Crystal & Space group & System & Functional & Remark & Result \\
\hline
Ba3NbAs3O & Pnma & at 300 K & r2SCAN+rVV10 & - & lattice heat conductivity 2.1 W/m·K; κ_lat without phonon-isotope scattering 2.1 W/m·K; lattice contribution to the thermal conductivity with 100 nm grains 1.5 W/m·K; thermal diffusivity of the lattice 1.7 mm²/s; ρc_v 1.22 MJ/(m³ K); heat-capacity-weighted relative anharmonic linewidth (% of phonon frequency) 1.3 \\
β-lanthanum scandium borate & R32, #155 & - & DFT-r2SCAN & - & La RMS displacement per axis at 0 K 0.037 Å; Sc RMS displacement per axis at 0 K 0.041 Å; B RMS displacement per axis at 0 K 0.052 Å; O RMS displacement per axis at 0 K 0.060 Å \\
monoclinic MgRuO4 & P2/c, #13 & - & PBEsol+U & without LO-TO splitting & highest optical phonon frequency at Γ 797 cm^-1 \\
monoclinic CrPSe2S2 & C2/m, #12 & temperature: 600 K & r2SCAN+rVV10 & - & median velocity of phonons carrying heat along the worst-conducting direction 1.3 km s⁻¹; median relaxation time of heat-carrying phonons along the lowest-κ direction 23 ps \\